Computed values

With r²SCAN+rVV10, we obtain for a freestanding Hf0.5Zr0.5O2 membrane with (101) faces and 6 cation layers, derived from the tetragonal P42/nmc polymorph (indexed on a 3.6 × 3.6 × 5.2 Å cell, Hf and Zr in alternate planes, bare, doped with 1 La for Hf and 1 interstitial H per 45 Å² cell, dopants in the middle layers) (remark: not checked against measurements; the doped film is only metastable) a mean change on doping in the bond vectors of cation layer 1 (counted from the surface, mean of both faces) of 0.17 Å, a mean change on doping in the bond vectors of cation layer 2 (counted from the surface, mean of both faces) of 0.17 Å and a mean change on doping in the bond vectors of cation layer 3 (counted from the surface, mean of both faces) of 0.26 Å.

Calculations on interstitial-type O defect near the boundary of non-crystalline Al2O3 on non-crystalline InGaZn4O7 (0.7 Å into the amorphous Al2O3 from interface 1, bonded to 1 Al + 3 Zn at charge +1, bonded to 1 Al + 1 Ga + 1 Zn at charge -2) with HISS (remark: one site in one model; the defect moves or rebonds away from this site; not converged with the cell's size; its depth differs with its charge; the same calculation in HSE06 missed its lab check) yield an effective correlation energy U (charge 0) of 0.73 eV.

Calculations on a Zn atom (with a share of the trapped electrons; neighbours O at 1.94, 2.01 and 2.20 Å; nearest metal In at 2.65 Å; 1.89 Å from the defect) at an O vacancy holding one H (charge -1; as H on metal; the missing O was bonded to 2 In, 1 Ga and 1 Zn; nearest metals In at 1.8 Å, Zn at 1.9 Å, Ga at 2.3 Å, In at 2.6 Å and Zn at 3.0 Å) in InGaZnO4 in the amorphous phase with HSE06 on r²SCAN geometries (remark: such values missed their lab check; a learned potential made the glass; it may ionize in a larger cell; metals trap two of the electrons, and in HSE06 such forms are almost never as stable as charge +1) yield a quadrupole coupling C_Q of ⁶⁷Zn of 21.6 MHz and a field-gradient asymmetry η of 0.79.

Calculations on the reaction Al(dmap)I2* → AlI2* + dmap* on Al-terminated Ni2Al3(10-11) (dmap: 1-dimethylamino-2-propoxide) with rev-vdW-DF2 (remark: this method missed its lab check; the barrier may be far too high, as the path may not begin at the reactant's lowest pose; DFT didn't follow the whole path; further bonds break past the saddle) yield an activation barrier from the adsorbed reactant of 0.75 eV and an energy of the transition state relative to the gas-phase reactant of -1.34 eV.

Calculations on COOH(a) → CO2(a) + H(a) on the Rh(100) facet with rev-vdW-DF2 (remark: not checked against measurements) yield a reaction energy (each species adsorbed separately) of 0.10 eV.

Calculations on the CH adsorbate on a tetragonal WSi2(112) slab with Si termination and a pre-existing Cl adlayer of 4.8 atoms nm⁻² (cell cross-section 1.24 nm^2) with rev-vdW-DF2 yield a shortest bond from adsorbate C to surface Si of 1.81 Å, a shortest bond from adsorbate C to surface W of 2.29 Å and a C-H bond length within the adsorbate of 1.10 Å.

With RPBE//rev-vdW-DF2, we obtain for the reaction SiN(CH3)2* → N(CH3)2* + Si* on Ru/Si-terminated CsCl-type RuSi(110) precovered with 14.4 Si per nm² (cell cross-section 0.97 nm^2) (remark: not checked against measurements; the surface itself rearranges; an adsorbed state may be short-lived) a reaction energy (each species adsorbed separately) of -0.10 eV.

Calculations on Pt on Ga's site in wurtzite GaN (P63mc) (charge +1, spin 1, about Cs symmetry, nucleus: Ga with 4 N at 1.93 to 1.96 Å, 3.22 Å from the atom with the most spin) with DD-PBE0 on HSE06 geometries (remark: the ground state is unsure; the isotropic part lacks core polarization) yield an isotropic ⁶⁹Ga hyperfine coupling a of -17.8 MHz and an axial ⁶⁹Ga hyperfine coupling b (A∥ = a + 2b) of 0.67 MHz.

With r²SCAN, we obtain for an O atom (bonded to 2 In and 1 Ga; 3.89 Å from the defect) at an O vacancy with two H 3.5 and 4.1 Å away (charge 0; as two H on metals; the missing O was bonded to 1 In and 2 Ga; the metals nearest to the vacant site are Ga at 2.0 Å, In at 2.0 Å, Ga at 2.3 Å, In at 3.0 Å and In at 3.5 Å) in amorphous indium gallium oxide with an atomic In:Ga ratio of 1:2 (remark: not checked against measurements; a learned potential made the glass; with the core hole its sign may differ) an initial-state O 1s binding-energy shift (relative to its element's mean in the defect-free film) of -0.20 eV and an initial-state O 1s binding-energy shift (relative to the same atom without the defect) of 0.00 eV.

Calculations on Si3Ge (P-4m2) doped with nitrogen to 3.8×10²⁰ cm⁻³ (3.12% of the germanium sites) (ordered (non-random) alloy, ordered array of neutral dopants, undoped-host r2SCAN cell, site point group Cs, SOC off) with LAK on r²SCAN geometries (remark: not checked against measurements; another form is close in energy, and other methods may prefer it) yield a shift on doping of the lowest level into which the valence band edge splits (majority spin) of -0.039 eV, a spectral weight of the lowest level into which the valence band edge splits (majority spin) of 58 %, a shift on doping of the second-lowest level into which the valence band edge splits (majority spin) of 0.034 eV and a spectral weight of the second-lowest level into which the valence band edge splits (majority spin) of 36 %.

Calculations on gaseous GeFCl2 (name: dichlorofluorogermyl radical) with G0W0@ωB97X-D3(BJ)//ωB97X-D3(BJ) (remark: not checked against measurements) yield a binding energy of occupied level 7 (counted from the highest, with levels of like energy grouped) of 14.2 eV, a binding energy of occupied level 8 (counted from the highest, with levels of like energy grouped) of 15.3 eV, a binding energy of occupied level 9 (counted from the highest, with levels of like energy grouped) of 15.5 eV, a binding energy of occupied level 10 (counted from the highest, with levels of like energy grouped) of 15.6 eV, a binding energy of occupied level 11 (counted from the highest, with levels of like energy grouped) of 15.7 eV and a binding energy of occupied level 12 (counted from the highest, with levels of like energy grouped) of 16.0 eV.

Calculations on gaseous SO(OH) (name: hydroxooxosulfur) with binary-encounter-Bethe (BEB) theory on G0W0 levels//ωB97X-D3(BJ) (remark: this method missed its lab check) yield a peak total electron-impact ionization cross section of 6.57 Å².

With r²SCAN+rVV10, we obtain for the reaction B-N + HBr → B-Br + H-N of one molecule with one B-N bond in non-crystalline sp² BN (attack at the B of one BN3 unit, 1.48 Å bond taken as typical, leaving N shared by 3 B at 105° and 108° to this bond) (remark: this method missed its lab check on reaction energies; the glass is a bond-switching model) a free energy of reaction (each gas at 1 bar, 25 °C) of 2.85 eV, a free energy of reaction (each gas at 1 bar, 400 °C) of 3.46 eV and a free energy of reaction (each gas at 1 bar, 900 °C) of 4.24 eV.

With HSE06 on r²SCAN geometries, we obtain for an In atom (bonded to 5 O; to 4 O without the defect; 3.33 Å from the defect) at an O vacancy (charge +2; the missing O was bonded to 4 In; nearest metals In at 2.0 Å, In at 2.3 Å, In at 2.5 Å, In at 2.6 Å and In at 3.1 Å) in amorphous In-Ga-Zn oxide (In:Ga:Zn = 4:1:1) (remark: such values missed their lab check, which had only other elements; a learned potential made the glass; includes a lasting rearrangement of the glass) a quadrupole coupling C_Q of ¹¹⁵In of -177 MHz.

Calculations on the band of the Si-O stretch of O bonded to Hf and Si (mixed with the Hf-O stretch of O bonded to Hf and Si; one mode per cell) at the reacting site after the step O-HfBr3* + H2O → O-HfBr2(OH)* + HBr (earlier: HfBr4 binds at O-H and loses Br as HBr) on (101) surface of α-cristobalite SiO2 with 4.9 Q³ silanols/nm² (supercell cross-section 1.6 nm²) with r²SCAN+rVV10 (remark: not checked against measurements; the product may have lower forms) yield an infrared intensity (per cell, field normal to the surface) of 510 km/mol.

Calculations on the gas-phase proton-transfer reaction SiHCl3 + PH3 → PH2SiHCl2 + HCl with ωB97M-V//ωB97X-D3(BJ) yield a reaction enthalpy at 298 K of 73.7 kJ/mol, a Gibbs energy of reaction at 100 °C and 1 bar of 71.8 kJ/mol, a Gibbs energy of reaction at 200 °C and 1 bar of 71.1 kJ/mol, a Gibbs energy of reaction at 300 °C and 1 bar of 70.3 kJ/mol and a Gibbs energy of reaction at 400 °C and 1 bar of 69.3 kJ/mol.